Simulation summary

HSE06 ΔSCF on r2SCAN+rVV10 geometries predicts that a Cl atom (bonded to Si; one of 5 alike) of intact adsorbed Si2Cl6 on clean anatase TiO<sub>2</sub>(101) surface (adsorbed at a surface density of 0.86 × 10¹⁴ per cm²) (remark: not checked against measurements; at best metastable, as a reacted form is lower) has a Cl 2p3/2 binding energy shift relative to Cl bonded to Si in gas-phase Si<sub>2</sub>Cl<sub>6</sub> of -0.56 eV.
HSE06 predicts that an added F atom (bonded to 1 Hf at 1.95 Å; 1.0 Å into the amorphous InGa3Zn2O8 from the interface) at an O vacancy with added 2 F (charge 0; 1.4 Å into the amorphous InGa3Zn2O8 from the interface) in a stack of amorphous HfO<sub>2</sub> film on amorphous InGa<sub>3</sub>Zn<sub>2</sub>O<sub>8</sub> (remark: one small model of the interface; includes a wider rearrangement of the stack) has a ground-state IAO charge of F of -0.51 e.
PBEsol ΔSCF on r2SCAN+rVV10 geometries predicts that a surface Y atom (bonded to 5 O, and to Cl of the adsorbate; 1.3 Å below the adsorbate-free surface's top heavy atom; one of 2 alike) beside intact adsorbed MoO2Cl2 on bixbyite Y<sub>2</sub>O<sub>3</sub> exposing an adsorbate-free (111) plane (adsorbed at a surface density of 0.52 × 10¹⁴ per cm²) (remark: its lab check passed, but had no case like this; partly dissociated, with a bond stretched by over 18%; its calibration, in a metal, may not carry over; at best metastable, as a reacted form is lower; less sure for a transition metal in a compound) has an E<sub>B</sub>(Y 3d5/2) (adsorbate-free surface E<sub>vac</sub> = 0, calibrated to one experimental line) of 160.88 eV.
PBE0-D3(BJ) on r2SCAN+rVV10 geometries gives the reaction Ta-N + H2 → Ta-H + H-N of one molecule with one Ta-N bond in a-Ta<sub>3</sub>N<sub>5</sub> (attack on Ta bonded to 6 N, cleaving one typical 2.18 Å bond to N that links 3 Ta, at 92° and 95° to that bond) (remark: not checked against measurements; a learned potential made the glass; the search is unsure in glasses with a metal) an initial-state energy (molecule next to the bond) referenced to the free gas and the bare glass of 1.21 eV.
GGA-PBEsol predicts that a Ti<sub>i</sub> center in wurtzite beryllia (in the most stable geometry along its diffusion pathway) (remark: not checked against measurements) has a relaxation volume in charge state +2 with the Fermi level at the valence band maximum of 19.0 Å^3 and an Ω<sub>rel</sub> for q = +2 with E<sub>F</sub> at the conduction-band minimum of 34.4 Å^3.
r2SCAN+rVV10 predicts that the reaction O-H* + Si(OMe)4 → O-Si(OMe)3* + MeOH (first ligand exchange) on hydroxylated Al<sub>2</sub>O<sub>3</sub>(0001) of the α phase, with 15.3 bridging OH groups per nm² (simulation box cross-sectional area: 1.37 nm2) has an E<sub>HOMO</sub> − E<sub>vac</sub> of the slab before the reaction step of -5.57 eV, a slab LUMO energy relative to vacuum before the reaction step of -0.60 eV, an energy of the slab's highest occupied state with respect to vacuum after reaction and desorption of any gaseous byproduct of -5.32 eV and a slab LUMO energy relative to vacuum after the reaction step (any gaseous product removed) of -0.41 eV.
HSE06 on r2SCAN geometries gives a Zn atom (neighbours O at 1.90, 1.93 and 1.94 Å; nearest metal In at 2.75 Å; 1.9 Å from the defect) at an O vacancy holding one H (charge 0; as H on metal; the missing O was bonded to 2 In and 2 Zn; nearest metals Zn at 1.9 Å, In at 2.0 Å, In at 2.0 Å, Zn at 2.3 Å and Zn at 3.1 Å) in amorphous In-Ga-Zn-O (In:Ga:Zn = 5:1:6) (remark: not checked against measurements; a learned potential made the glass; it may ionize in a larger cell; the isotropic part lacks core polarization; this form is never the stable one in HSE06) an isotropic HFCC of ⁶⁷Zn of 142 MHz, a zinc-67 principal hyperfine parameter A of smallest magnitude of 133 MHz, a ⁶⁷Zn hyperfine tensor eigenvalue of second-largest magnitude of 134 MHz and a principal ⁶⁷Zn hyperfine coupling constant of largest magnitude of 160 MHz.
rev-vdW-DF2 predicts that the band of the C-H stretch of CH3 bonded to In and Mo (the higher in wavenumber of 2 such; one mode per cell) at the reacting site after the step InMe3 → InMe2* + Me* on bare Mo(110) (1.1 nm² cell) (remark: such values missed their lab check in r2SCAN+rVV10; the product may have lower forms) has a harmonic wavenumber of 2953 cm-1.
HSE06 predicts that the Si<sub>Hf</sub>–V<sub>O</sub> pair in HfSiO<sub>4</sub> (hafnium orthosilicate) in I4<sub>1</sub>/amd, #141 (charge +1, spin 1/2, about Cs symmetry, nucleus: O with 2 Si at 1.65 to 1.98 Å and 1 Hf at 2.25 Å, 3.98 Å from the atom with the most spin) (remark: this charge is never the stable one) has an integrated p spin density inside the atomic PAW sphere of 0.004 electrons.
rev-vdW-DF2 gives OOH adsorbed at Ir(111) with 2.5 nm⁻² of pre-adsorbed Me-amd (1.61 nm² cell, Me-amd: N,N'-dimethylacetamidinate) (remark: an adsorbed state may be short-lived) a nearest-neighbour O_ads–Ir_surf distance of 1.99 Å, a r(O–O) within the adsorbate of 1.47 Å and an O–H bond distance in the adsorbate of 1.00 Å.
LAK on r2SCAN geometries predicts that an O atom (bonded to 1 In and 2 Ga at 1.82 to 2.20 Å) in amorphous In-Ga oxide (In:Ga = 2:1) (defect-free, quenched sample 7) (remark: such values missed their lab check; a learned potential made the glass) has a ¹⁷O quadrupolar coupling constant C_Q of 4.49 MHz.
PW6B95-D3(BJ)//ωB97X-D3(BJ) predicts that the gas-phase ligand-exchange reaction CrO<sub>2</sub>Cl<sub>2</sub> + SiH<sub>2</sub>I<sub>2</sub> → CrO<sub>2</sub>ClI + SiH<sub>2</sub>ClI (remark: not checked against measurements) has an activation enthalpy at 298 K relative to the separated reactants on the singlet surface of 87.8 kJ/mol.